{"compound": "m-HfO2(001), bare and reconstructed, then with O replaced by 2 F at 5.7 per nm²", "system": "recoil ejection of HfF4 from the surface, single trajectory, E_recoil = 11.91 eV, HfF4 with its bridging ligands kicked collectively along the outward normal, 3 Hf–O + 3 F–Hf bonds to the surface, Hf depth 1.69 Å below the top atom, cell area 1.06 nm², 0 K", "method": "r2SCAN molecular dynamics", "remark": "may be off, as the trajectory didn't conserve energy well", "kinetic energy of the HfF4 along the normal (at 20.04 fs) [eV]": 9.55, "kinetic energy of the HfF4 along the normal (at 38.04 fs) [eV]": 7.14, "kinetic energy of the HfF4 along the normal (at 62.04 fs) [eV]": 4.85, "kinetic energy of the HfF4 along the normal (at 89.04 fs) [eV]": 3.25, "kinetic energy of the HfF4 along the normal (at 123.65 fs) [eV]": 2.44, "kinetic energy of the HfF4 along the normal (at 164.52 fs) [eV]": 1.85}